First-principles data

| Formula | Space group | Method | Computed least direct gap [eV] |
|---|---|---|---|
| BiNOF6 | Pa-3 | HSE06 | 4.97 |
| CaB<sub>2</sub>O<sub>4</sub> | Pbcn, No. 60 | HSE06 | 7.29 |